{"compound": "Cu2ZnSnSe2Te2", "space_group": "C2", "system": "+2.25% uniaxial strain along [001]", "method": "HSE06", "calculated lowest direct band-gap energy E_dir [eV]": 0.541}
{"compound": "C4H4O2", "space_group": "P21, monoclinic", "system": "biaxial ε_∥ = +1%, (001) plane", "method": "GW (G0W0@PBEsol)", "calculated lowest direct band-gap energy E_dir [eV]": 6.867}